monoclinic hafnia in #14, Co replacing Hf (CoHf), -1 charge state, S = 2, near-C1 symmetry | r²SCAN on HSE06 geometries | net spin on all the Co atoms: 3.07 electrons | net spin on all the Hf atoms: 0.02 electrons | net spin on all the O atoms: 0.91 electrons
hexagonal gallium nitride, Co replacing Ga (CoGa), net charge 0, S = 2 spin state, roughly Cs-symmetric | PBEsol on HSE06 geometries (remark: not a gapped ground state in this method) | net spin on all the Co atoms: 2.74 electrons | net spin on all the Ga atoms: 0.15 electrons | net spin on all the N atoms: 1.11 electrons